First-principles data

| formula | symmetry | case | functional | remark | result |
|---|---|---|---|---|---|
| PbCdSSe | P3m1 | Ag atom occupying a Cd lattice site, 1 in 9 | LDA | doubtful: it includes the strain energy of another functional's geometry | substitution energy 1.10 eV |
| WMo2C3 | P-6m2 | (11-20) surface, 7.2 Å film | r2SCAN+SOC | doubtful | density of states within about 0.2 eV of the Fermi level 0.354 states/eV per atom |
| (100) Nb3MoCN2 surface | I4mm | 6.5 Å film | r2SCAN | - | mean distance to the nearest neighbour 2.094 Å; distance between the film's outermost nuclei 4.811 Å; shortest distance between two atoms 2.026 Å |
| Sn2Pb3Si3 | Pm | - | PBE | - | density 6.046 g/cm³; mean distance to the nearest neighbour 2.610 Å; lattice constant a 7.828 Å; lattice constant b 4.475 Å; lattice constant c 7.866 Å; β of the conventional cell 109.9 ° |
| PtBiTe | P213 | neutral Te antisite on the Pt site, 24-atom cell | PBEsol | - | density of states within about 0.4 eV of the Fermi level 0.411 states/eV per atom |
| (100) InScO3 surface | C2/m | 11.6 Å film | vdW-DF-C09 | - | ionization potential 6.08 eV |
| HfW2TiSi4 | Pm | Ge substituting for Si (site 1 of 8), 1 in 16 | r2SCAN | - | substitution energy 0.62 eV |
| BiSbTe3 | P2/m | two-dimensional (2D) nanosheet, 2 layers | HSE06@PBE | - | theoretical band gap 0.70 eV |